Simulation summary

Calculations on Sb_{Te} (next to 3 W) in WMoTe4 [P-6m2, hexagonal] (1 of 16 replaced) with rev-vdW-DF2 (remark: doubtful) yield a c-axis lattice parameter of 13.99 angstrom.